First-principles data

alpha-Sb2Te3, As_i center by HSE (remark: a lower state may be missing; a charge may not be stable; a further charge may be stable; this method missed its lab check) → highest stable charge state 3 e
Al3InAs4 (space group P-43m), Na_Al center, ordered alloy by DD-RSH-CAM (remark: a further charge may be stable) → highest stable charge state 0.00 e, lower limit of the stable charge states -2 e
AlGa7As8 (space group F-43m), Hf_Al center, ordered alloy by HSE (remark: this method missed its lab check) → highest stable charge state 1 e, lower limit of the stable charge states 0.00 e
Zn7MgSe8 (space group F-43m), O_i center, ordered alloy by r2SCAN with HSE06 band edges (remark: a further charge may be stable; a lower state may be missing) → highest stable charge state 0.00 e, lower limit of the stable charge states -2 e